With r2SCAN, we obtain for BaNdNbVO₆ [P4̄2₁m] a density ρ of 6.75 g/cm3 and an electronic density of states at the Fermi level N(E_F) of 0.23 per eV per atom.
Calculations on Ni₆Si₂B [P6̄2m] with PBEsol yield a density ρ of 7.76 g/cm3, a formation energy ΔE_cp relative to the most competing phases of -11 meV atom⁻¹ and an electronic density of states at the Fermi level N(E_F) of 0.43 per eV per atom.
Calculations on Cu₄BeZn₃ [P4/mmm] with r2SCAN yield a density ρ of 8.14 g/cm3, a formation energy ΔE_cp relative to the most competing phases of 7 meV atom⁻¹, an atomization energy per atom of 3.07 eV per atom and an electronic density of states at the Fermi level N(E_F) of 0.23 per eV per atom.
Calculations on kesterite Cu₂BeSnSe₄ with r2SCAN yield a density ρ of 5.50 g/cm3, a formation energy ΔE_cp relative to the most competing phases of 19 meV atom⁻¹ and an atomization energy per atom of 3.60 eV per atom.
In experiments on MoO3 (orthorhombic, Pnma), the density is 4.69 g/cm³. In experiments on MoO3 (rhombic, Pnma), the cohesive energy is 5.5367 eV per atom (0 K). With r2SCAN+rVV10, we obtain for MoO₃ (molybdic oxide) [P31m] a density ρ of 3.93 g/cm3, a formation energy ΔE_cp relative to the most competing phases of 27 meV atom⁻¹ and an atomization energy per atom of 5.70 eV per atom.
With r2SCAN, we obtain for In₃SeS₃ [I4̄3m] a density ρ of 5.30 g/cm3, a formation energy ΔE_cp relative to the most competing phases of 72 meV atom⁻¹, an atomization energy per atom of 3.32 eV per atom and an electronic density of states at the Fermi level N(E_F) of 0.27 per eV per atom.
With r2SCAN, we obtain for Zr₃O₂ [R3̄c] a density ρ of 7.06 g/cm3, a formation energy ΔE_cp relative to the most competing phases of 64 meV atom⁻¹, an atomization energy per atom of 6.84 eV per atom and an electronic density of states at the Fermi level N(E_F) of 0.16 per eV per atom.
With r2SCAN, we obtain for A15 Nb₃Ga a density ρ of 8.40 g/cm3, a formation energy ΔE_cp relative to the most competing phases of 45 meV atom⁻¹, an atomization energy per atom of 5.77 eV per atom and an electronic density of states at the Fermi level N(E_F) of 1.55 per eV per atom.
With r2SCAN+rVV10, we obtain for Sc₂Sn₃Te₆ [C2/m] a density ρ of 5.76 g/cm3, a formation energy ΔE_cp relative to the most competing phases of 68 meV atom⁻¹ and an atomization energy per atom of 3.82 eV per atom.
When NiSi (Pnma) is measured, the density is 5.92 g/cm³ (orthorhombic, theoretical density). With r2SCAN, we obtain for MnP-type nickel monosilicide [Pnma] a density ρ of 6.06 g/cm3, a formation energy ΔE_cp relative to the most competing phases of -30 meV atom⁻¹, an atomization energy per atom of 5.12 eV per atom and an electronic density of states at the Fermi level N(E_F) of 0.25 per eV per atom.
With optB86b-vdW, we obtain for TiAg₂ [P3̄m1] a density ρ of 8.61 g/cm3, a formation energy ΔE_cp relative to the most competing phases of 122 meV atom⁻¹ and an electronic density of states at the Fermi level N(E_F) of 0.97 per eV per atom.
Calculations on SrPtGe [P2₁3] with r2SCAN yield a density ρ of 8.11 g/cm3, a formation energy ΔE_cp relative to the most competing phases of -95 meV atom⁻¹, an atomization energy per atom of 4.78 eV per atom and an electronic density of states at the Fermi level N(E_F) of 0.182 per eV per atom.
Calculations on Y₄CoN₅ [Immm] with r2SCAN yield a density ρ of 6.01 g/cm3, a formation energy ΔE_cp relative to the most competing phases of 28 meV atom⁻¹, an atomization energy per atom of 6.06 eV per atom and an electronic density of states at the Fermi level N(E_F) of 0.02 per eV per atom.
With r2SCAN+rVV10, we obtain for Si₈BC₈P [P3m1] a density ρ of 3.20 g/cm3, a formation energy ΔE_cp relative to the most competing phases of 36 meV atom⁻¹ and an atomization energy per atom of 6.42 eV per atom.
Calculations on AuAs₂Te₂ [R3̄m] with r2SCAN+rVV10 yield a density ρ of 8.51 g/cm3, a formation energy ΔE_cp relative to the most competing phases of 71 meV atom⁻¹, an atomization energy per atom of 2.94 eV per atom and an electronic density of states at the Fermi level N(E_F) of 0.50 per eV per atom.
Calculations on Hf4Nb2O13 [Ima2] with r2SCAN yield a density ρ of 9.18 g/cm3, a formation energy ΔE_cp relative to the most competing phases of 40 meV atom⁻¹ and an atomization energy per atom of 7.39 eV per atom.
Calculations on CeBiNSe₂ [P4/nmm] with r2SCAN yield a density ρ of 7.11 g/cm3, a formation energy ΔE_cp relative to the most competing phases of 50 meV atom⁻¹ and an atomization energy per atom of 4.36 eV per atom.
With r2SCAN, we obtain for NiPt₃H₂ [P3̄m1] a density ρ of 16.98 g/cm3, an atomization energy per atom of 4.40 eV per atom and an electronic density of states at the Fermi level N(E_F) of 0.655 per eV per atom.
Calculations on Pt₂Al [I4/mmm] with r2SCAN yield a density ρ of 15.85 g/cm3, an atomization energy per atom of 5.84 eV per atom and an electronic density of states at the Fermi level N(E_F) of 0.327 per eV per atom.
Calculations on ordered Zr₀.₇₅Ti₀.₂₅N [C2/m] with r2SCAN yield a density ρ of 6.83 g/cm3, a formation energy ΔE_cp relative to the most competing phases of 52 meV atom⁻¹, an atomization energy per atom of 7.01 eV per atom and an electronic density of states at the Fermi level N(E_F) of 0.37 per eV per atom.
With r2SCAN+rVV10, we obtain for CdBi3 [Im-3m] a density ρ of 9.81 g/cm3, a formation energy ΔE_cp relative to the most competing phases of 107 meV atom⁻¹, an atomization energy per atom of 2.14 eV per atom and an electronic density of states at the Fermi level N(E_F) of 0.50 per eV per atom.
Calculations on Hf₂Zr₃C₃ [P6₃/mmc] with r2SCAN yield a density ρ of 8.82 g/cm3, a formation energy ΔE_cp relative to the most competing phases of 45 meV atom⁻¹, an atomization energy per atom of 7.40 eV per atom and an electronic density of states at the Fermi level N(E_F) of 0.42 per eV per atom.
Calculations on Na₂CaPd₂ [Pnma] with r2SCAN yield a density ρ of 4.35 g/cm3, a formation energy ΔE_cp relative to the most competing phases of 194 meV atom⁻¹, an atomization energy per atom of 2.72 eV per atom and an electronic density of states at the Fermi level N(E_F) of 0.27 per eV per atom.
Calculations on Cs₃In₂As₃ [Cmme] with r2SCAN yield a density ρ of 4.42 g/cm3, a formation energy ΔE_cp relative to the most competing phases of 33 meV atom⁻¹ and an atomization energy per atom of 2.51 eV per atom.